Computed values

| Crystal | Symmetry | Functional | Result |
|---|---|---|---|
| rhombohedral CrMnLiCl$_{6}$ | R3, no. 146 | r2SCAN meta-GGA | density 2.85 g/cm³; cohesive energy 3.41 eV/atom |
| hexagonal Mo$_{3}$LiSe$_{3}$ | P6$_{3}$/m, no. 176 | r2SCAN meta-GGA | density 6.20 g/cm³; energy above competing phases 44 meV/atom; cohesive energy 4.41 eV/atom |